First-principles data

Task: estimate the r²SCAN+rVV10 shifted to the HSE06 gap result for CaLaAsSe [R3m, no. 160].
Answer: refractive index at 589 nm (E ⊥ c) 3.47 and index of refraction along c at a wavelength of 589 nm 3.50

Q: What does r²SCAN shifted to the HSE06 gap give for Cu2SiS3 [Fdd2]?
A: The index of refraction for a-polarized light (589 nm) is 2.94, the index of refraction along b at a wavelength of 589 nm is 2.90 and the index of refraction along c at a wavelength of 589 nm is 2.93.

Q: What does r²SCAN shifted to the HSE06 gap give for germanous oxide [P2_12_12_1, no. 19]?
A: The index of refraction for a-polarized light (589 nm) is 2.50, the index of refraction along b at a wavelength of 589 nm is 2.92 and the index of refraction along c at a wavelength of 589 nm is 2.61.
As measured, GeO (amorphous) has a refractive index of 1.78.

Task: estimate the r²SCAN+rVV10 shifted to the HSE06 gap result for Pb2Cu10O4(SeO3)4Cl7 [Cm, no. 8].
Answer: index of refraction along b at a wavelength of 589 nm 2.01, refractive index at 589 nm at 48° to the c axis 2.05 and principal refractive index at 589 nm (28° from a) 2.13

Task: estimate the r²SCAN+U+rVV10 shifted to the HSE06 gap result for KInVCl6 [P-31c, no. 163].
Answer: refractive index at 589 nm (E ⊥ c) 1.81 and index of refraction along c at a wavelength of 589 nm 1.74

Task: estimate the r²SCAN+rVV10 shifted to the HSE06 gap result for ordered InSe0.5S0.5 [R3m, no. 160].
Answer: refractive index at 589 nm (E ⊥ c) 4.35 and index of refraction along c at a wavelength of 589 nm 5.29

Task: estimate the r²SCAN shifted to the HSE06 gap result for TlSc(CO3)2 [C2/c, no. 15].
Answer: refractive index at 589 nm at 30° to the c axis 1.76, index of refraction along b at a wavelength of 589 nm 1.89 and principal refractive index at 589 nm (47° from a) 1.91

Task: estimate the r²SCAN+rVV10 shifted to the HSE06 gap result for C20H8CoN6S8 [P-1, no. 2].
Answer: refractive index at 589 nm for light polarized at 34° to b 1.66, principal refractive index at 589 nm (21° from a) 2.53 and refractive index at 589 nm at 25° to the c axis 2.94

Q: What does r²SCAN shifted to the HSE06 gap give for Ba2PdUO6 [C2/m, no. 12]?
A: The 589 nm index of refraction with vibration direction approximately normal to (100) is 2.15, the index of refraction along b at a wavelength of 589 nm is 2.36 and the refractive index at 589 nm at 4° to the c axis is 2.39.

Q: What does r²SCAN+U shifted to the HSE06 gap give for Mn2WO5 [C2/c, no. 15]?
A: The refractive index at 589 nm at 7° to the c axis is 2.33, the 589 nm index of refraction with vibration direction approximately normal to (100) is 2.51 and the index of refraction along b at a wavelength of 589 nm is 2.54.

Task: estimate the r²SCAN shifted to the HSE06 gap result for CeSi3N5 [P2_12_12_1, no. 19].
Answer: index of refraction for a-polarized light (589 nm) 2.03, index of refraction along b at a wavelength of 589 nm 2.02 and index of refraction along c at a wavelength of 589 nm 2.02

Q: What does r²SCAN+rVV10 shifted to the HSE06 gap give for CuSn(NH3)2(OH)6 [P-1, no. 2]?
A: The principal refractive index at 589 nm (41° from a) is 1.62, the refractive index at 589 nm for light polarized at 31° to b is 1.67 and the principal refractive index at 589 nm (49° from a) is 1.68.